Simulation summary

Q: What does RPBE//r2SCAN+rVV10 give for the etch step HBr(g) → Br (on 1 Ti) + H (on 1 O), with the surface's Ti-F formed (HBr splitting its H-Br bond, starting over Ti and O) on fluorinated anatase TiO2(001), with 4.7 terminal F per nm² (1.28 nm² cell) (remark: not checked against measurements; a higher saddle may lie on the way; the saddle covers only a later part of the step)?
A: The intrinsic activation energy (relative to the adsorbed reactant) is 0.53 eV, the transition-state energy vs. reactants at infinite separation is 0.62 eV and the effective barrier, defined as the largest rise from any state to a later state is 0.62 eV.